{"compound": "PtSrGe3", "space_group": "I4mm", "method": "r2SCAN+SOC", "density of states within about 0.2 eV of the Fermi energy [states/eV per atom]": 0.305}